| Compound | Space group | Theory | Average electron effective mass [m_0] |
|---|---|---|---|
| CaIn3P3 | P3m1 | HSE06 with spin-orbit coupling where it matters | 0.16 |